Formula, Space group, Functional, Remark, E_f [eV per atom]
monoclinic AgCd2Cu3Si2Te8, "C2, No. 5", WC, doubtful: it includes the strain energy of another functional's geometry, -0.03
orthorhombic CuSn4, "Ccce, No. 68", DFT-PBEsol, -, -0.03